Within GFN1-xTB (tight binding), Mo2Si5C7 [R3m, #160] (at 2 GPa) is found to have a volume per atom of 12 Å^3/atom.